First-principles data

## Ru(0001) (clean), band of the symmetric C-H stretch of CH3 bonded to Si (one mode per cell) at the reacting site before the step Cl* + SiMe3* → SiMe3Cl (earlier: SiMe3Cl dissociates at its bond to Cl), simulation cell of 1.0 nm²
PBEsol results
mean length of the stretching bonds: 1.104 Å

## amorphous SiO2 slab bearing 4.1 OH per square nanometer of surface, band of the O-H stretch of weakly hydrogen-bonded OH bonded to Si (one mode per cell) at the reacting site after the step O-H* + SiHCl3 → O-SiHCl2* + HCl, simulation cell of 1.5 nm²
PBEsol results
remark: one small patch, and a learned potential made the glass; the product may have lower forms
mean length of the stretching bonds: 0.983 Å